MgTiS2 (space group P63/mmc, #194); r2SCAN meta-GGA; total magnetic moment per atom 0.0 μB/atom